Calculated properties

## rutile SnO2 (space group P42/mnm), Pd on Sn's site, charge +1, spin 1/2, about C2v symmetry
DD-PBE0 on HSE06 geometries results
net spin on all the O atoms: 0.87 electrons
net spin on all the Pd atoms: 0.15 electrons
net spin on all the Sn atoms: -0.01 electrons

## step Nb(CH3)3Cl2* + H* → Nb(CH3)3Cl* + HCl* on Si-terminated NbSi2(10-12) at a pre-existing H coverage of 9.8 per nm², 1.53 nm² surface supercell
rev-vdW-DF2 results
remark: the layer rearranges into a higher form than its reference, and a lower one may exist; the barrier may be too low, as DFT didn't follow the whole path; DFT didn't follow the whole path
Nb-Cl distance in the transition state (breaking bond): 2.77 Å
Cl-H distance in the transition state (forming bond): 1.40 Å
magnitude of the transition state's imaginary frequency (rigid slab): 21 cm-1
net Bader charge on the adsorbate in the transition state: -0.78 e
zero-point correction to the forward barrier: -0.04 eV

## zinc-blende GeSi, Ir-for-Ge substitution (Ir_Ge), ordered cell, neutral defect with 1 unpaired spin
HSE06 (partly with r2SCAN force constants) + T-matrix and Boltzmann transport results
remark: the same calculation in r2SCAN missed its lab check; leaves out scattering by the defect's spin or reorientation; rough, as it's largely extrapolated to long waves; from a small supercell, whose images affect the defect strongly; the real, disordered material conducts heat much less well
lattice thermal conductivity at 300 K (1e21 defects/cm³): 8.39 W/(m K)

## sapphire (Al2O3), Cd-for-Al substitution (Cd_Al), charge 0, spin 1/2, about C1 symmetry, nucleus: O with 3 Al at 1.83 to 1.95 Å and 1 Cd at 2.23 Å, 2.67 Å from the atom with the most spin
HSE06 hybrid DFT results
net p spin on the atom (in its PAW sphere): 0.057 electrons

## sinoite (Si2N2O), Ni-for-Si substitution (Ni_Si), charge 0, spin 2, about C1 symmetry, nucleus: Si with 1 O at 1.61 Å and 3 N at 1.71 to 1.76 Å, 3.1 Å from the atom with the most spin
PBEsol on HSE06 geometries results
net spin on the atom (in its Voronoi cell): 0.011 electrons

## one Ru atom adsorbed on Cu(111) containing 25 at.% Ru in the topmost layer
r2SCAN+rVV10 results
remark: not checked against measurements; a lower site may have been missed; the adatom is metastable, as it's lower once it enters or rearranges the surface; it may sink or react before it hops; functionals disagree on its spin; the slab's magnetism may be an artefact; the added element's arrangement is assumed
hopping diffusion barrier in the easiest direction: 0.547 eV
barrier for exchange with a surface atom: 1.168 eV

## the reaction MoOCl3* → MoCl3* + O* on Si-terminated Mo5Si3(110)
harmonic transition-state theory on r2SCAN+rVV10//rev-vdW-DF2 results
remark: the same calculation in rev-vdW-DF2 missed its lab check on barriers; a bond is so stretched that an adsorbate may be little more than its pieces; the barrier may be far too high, as the path may not begin at the reactant's lowest pose
log10 of the forward rate constant in s⁻¹ (200 °C): 5.8
log10 of the forward rate constant in s⁻¹ (300 °C): 7.0
log10 of the forward rate constant in s⁻¹ (400 °C): 7.9

## amorphous SiC:H dielectric whose H atomic fraction is 42% (represented by Si40C44H60), reaction Si-C + H2S → Si-SH + H-C of one molecule with one Si-C bond, at a representative 1.9 Å Si–C bond, with the attacked Si coordinated by 4 C, and the leaving C by 2 H and 2 Si at 106°, 108° and 109° to that bond
transition-state theory on r2SCAN+rVV10 results
remark: not checked against measurements; the glass is a bond-switching model; other bonds change too; the highest of 2 saddles; rough, as the saddle's unstable mode wasn't resolved; no tunnelling or back reaction
log10 of the prefactor in s⁻¹ (including the zero-point term, 25 °C): 12.1
log10 of the rate constant in s⁻¹ (once the molecule is beside the bond, 400 °C): -10.5
log10 of the rate per bond in s⁻¹ (in equilibrium with the gas at 1 bar, 400 °C): -22.9
log10 of the prefactor in s⁻¹ (including the zero-point term, 400 °C): 12.4
log10 of the rate constant in s⁻¹ (once the molecule is beside the bond, 900 °C): -0.6
log10 of the rate per bond in s⁻¹ (in equilibrium with the gas at 1 bar, 900 °C): -11.1

## GaAs (space group F-43m), Si on As's site at the Ga core of the perfect 60° dislocation, Burgers vector 1/2⟨110⟩, line along ⟨110⟩, glide plane (111), core structure: glide set, with a 5/7 ring and a single period, one defect per 16.0 Å of line
HSE06 on r2SCAN geometries results
remark: the same calculation in r2SCAN missed its lab check in Si; includes the potential of a charged line, which depends on the cell
binding energy to the dislocation (positive if they attract, charge -1): 0.40 eV

## hydroxylated β-Ga2O3(010), with 5.8 terminal OH and 5.8 bridging OH per nm², etch step *Ga + *OH + HBr(g) → *Ga-Br + H2O(g) (HBr turning OH into H2O), 1.37 nm² cell
r2SCAN+rVV10 results
change in the cell's outward dipole (after the step, with any gaseous product gone, from the surface before the step): -0.32 e Å

## pristine Ru(0001), O atom (bonded to C, and to Ru of the surface; accepting an H bond from O) of intact adsorbed 2,2,6,6-tetramethyl-3,5-heptanedione (enol), θ = 0.63 nm⁻²
r2SCAN ΔSCF on r2SCAN+rVV10 geometries results
remark: not checked against measurements
core-level O 1s binding-energy shift (relative to O bonded to C in gaseous Hthd, after adding the adsorbate-free surface's work function): -1.41 eV
initial-state part of the O 1s shift (relative to O bonded to C in gaseous Hthd, after adding the adsorbate-free surface's work function): 1.38 eV
final-state (screening) part of the O 1s shift (relative to O bonded to C in gaseous Hthd, after adding the adsorbate-free surface's work function): -2.79 eV

## 4H-SiC, C self-interstitial next to a vanadium-for-Si substitution, 4H polytype, charge +3, Cs symmetry, local vibrational mode: the 3rd highest of 4, mostly of atoms other than the defect's C, in a phonon gap
PBEsol at r2SCAN's lattice results
remark: its lab check passed, but had no case like this
harmonic wavenumber: 670 cm-1

## InAlP2 (space group P-4m2) in which Si replaces 6.25% of the In atoms (6.8×10²⁰ cm⁻³), ordered-alloy model without spin-orbit coupling, periodic arrangement of neutral dopant atoms, undoped bulk r2SCAN cell dimensions
TASK on r2SCAN geometries results
remark: the same calculation in HSE06 missed its lab check; the band edge that is followed isn't the host's outermost in this method
calculated change in the band gap (undoped host with as many electrons in jellium): -0.033 eV

## monoclinic HfO2, S–N complex (S_O–N_O), charge 0, spin 1/2, on the O site with 4 Hf at a mean 2.20 Å and the O site with 3 Hf at a mean 2.08 Å, about C1 symmetry, nucleus: O with 4 Hf at 2.14 to 2.30 Å, 5.36 Å from the atom with the most spin
HSE06 hybrid DFT results
remark: this charge is never the stable one; the sign means little, as η is near 1
quadrupole coupling eQVzz/h of ¹⁷O: 0.89 MHz
field-gradient asymmetry η: 0.97

## the gas-phase dissociative electron attachment e⁻ + IrCp(vtms)(CO) → IrCp(CO)⁻ + SiMe3(vinyl), vtms: vinyltrimethylsilane
r2SCAN-D4//ωB97X-D3(BJ) results
remark: not checked against measurements
thermochemical threshold energy at 0 K: 1.08 eV

## amorphous 3:2:1 indium-gallium-zinc oxide, In atom (bonded to 6 O at 2.08 to 2.54 Å), quenched structure 8, no defects
LAK on r2SCAN geometries results
remark: such values missed their lab check, which had only other elements; a learned potential made the glass
quadrupole coupling C_Q of ¹¹⁵In: 270 MHz

## single-layer α-In2Se3-structured Al2S2Se with atomic planes S/Al/S/Al/Se from the bottom up, centred-middle-anion AbCaB stacking, both metals sixfold, relaxed cell, referenced to the polar form with its fourfold metal below
r2SCAN+rVV10 results
remark: not checked against measurements
energy relative to the polar form: 303.89 meV per 5-atom cell

## third transition state in the aqueous cleavage of the Ge-N bond of GeF3-NHGe(OH)3 (a cluster model of the oxidised surface of a nitride of Ge) by HF with H3O⁺, 3 further explicit waters, etchant at 1 mol/L, its parts already together, associative path; at this point: Ge-F forms and 2 H transfers
ωB97M-V/SMD//B3LYP-D4 results
Ge-N Wiberg bond order (bond to the leaving group): 0.57
intrinsic atomic orbital charge on the central Ge: 1.86 e
intrinsic atomic orbital charge on the leaving N: -0.88 e
Ge-F Wiberg bond order (forming bond): 0.04

## Si–F bond cleavage in Si(OH)3-F by H2O in aqueous solution, no explicit water beyond the model, etchant concentration 1 mol·L⁻¹, associative mechanism
ωB97M-V/SMD//B3LYP-D4 results
remark: this method missed its lab check
Gibbs energy barrier at 25 °C (largest rise from the reactants or any minimum reached first): 130.0 kJ/mol
log10 of the Eyring rate per bond in s⁻¹ (25 °C, in pure water): -10.0

## diamond cubic Si, N–C complex (N_i–C_Si), μ_tot(q = +1) = 0 μB, μ_tot(q = 0) = 1 μB
HSE06 hybrid DFT results
mass-weighted displacement ΔQ between the charge states (+1/0): 1.77 amu^½ Å
largest displacement of an atom between the charge states (+1/0): 0.31 Å

## amorphous In-Ga-Zn oxide (In:Ga:Zn = 3:1:1), O atom (bonded to 3 In; 3.82 Å from the defect) at interstitial H (charge +1; as a hydroxyl; nearest metals Zn at 2.4 Å, In at 2.6 Å, In at 2.7 Å, In at 2.8 Å and In at 3.4 Å)
r2SCAN meta-GGA results
remark: not checked against measurements; a learned potential made the glass; without the cell's charged background, about 0.2 eV higher per unit of positive charge; with the core hole its sign may differ
initial-state O 1s binding-energy shift (relative to its element's mean in the defect-free film): -0.10 eV
initial-state O 1s binding-energy shift (relative to the same atom without the defect): 0.21 eV

## AlH2Cp adsorbed on Al/Cu-terminated θ-CuAl2(101)
rev-vdW-DF2 results
remark: this method missed its lab check
formation energy (against AlH2Cp(g)): -1.54 eV
formation energy (against Al(s), CH4(g) and H2(g)): 5.04 eV

## Al3GaP4 (space group P-43m, cubic), Li-for-Ga substitution (Li_Ga), ordered alloy
HSE06 hybrid DFT results
remark: not converged with the cell's size
emission width at 300 K (electron capture at charge -1): 0.38 eV

## gaseous dmae, name: 2-dimethylaminoethoxyl radical
binary-encounter-Bethe (BEB) theory on G0W0 levels//ωB97X-D3(BJ) results
remark: not checked against measurements
electron-impact ionization rate coefficient (Maxwellian electrons, kT = 2 eV): 3.7e-16 m³/s
electron-impact ionization rate coefficient (Maxwellian electrons, kT = 3 eV): 2.9e-15 m³/s
electron-impact ionization rate coefficient (Maxwellian electrons, kT = 5 eV): 1.9e-14 m³/s
electron-impact ionization rate coefficient (Maxwellian electrons, kT = 10 eV): 1e-13 m³/s